Formula & Symmetry & System & Method & Result \\
\hline
InNb$_2$TiMg$_2$ & Cm & superlattice period 2 + 2 & PBEsol & density 5.763 g/cm3; nearest-neighbor distance averaged over all atoms 2.850 Å; unit cell dimension a 15.71 Å; b 2.969 Å; unit-cell edge length c 9.816 Å; ∠(a, c) of the conventional cell 91.58 deg \\
NbVTe4 & P-3m1 & 4 + 4 superlattice & rev-vdW-DF2 & density 7.060 g/cm3; nearest-neighbor distance averaged over all atoms 2.751 Å; unit cell dimension a 3.649 Å; unit-cell edge length c 53.37 Å; mean interatomic distance between niobium and its 6 nearest neighbouring atoms 2.802 Å; mean interatomic distance between vanadium and its 6 nearest neighbouring atoms 2.700 Å \\
SnTi$_6$GeN$_2$ & C2/m & superlattice period 2 + 2 & r²SCAN & density 5.948 g/cm3; nearest-neighbor distance averaged over all atoms 2.210 Å; unit cell dimension a 10.87 Å; b 3.153 Å; unit-cell edge length c 16.50 Å; ∠(a, c) of the conventional cell 90.19 deg \\
CdPt$_2$Ca$_2$ & Immm & - & r²SCAN & density 8.646 g/cm3; nearest-neighbor distance averaged over all atoms 2.818 Å; unit cell dimension a 4.451 Å; b 5.896 Å; unit-cell edge length c 8.530 Å; mean interatomic distance between cadmium and its 4 nearest neighbouring atoms 2.755 Å \\